Calculated properties

Q: What does HSE06 on r²SCAN+rVV10 geometries give for an anatase TiO2 supercell of 12 formula units with 2 Ti replaced by Ga and 1 O vacancy (lowest-energy arrangement identified, zero stress, space group C2/m) (remark: not checked against measurements)?
A: The calculated bandgap energy is 4.22 eV.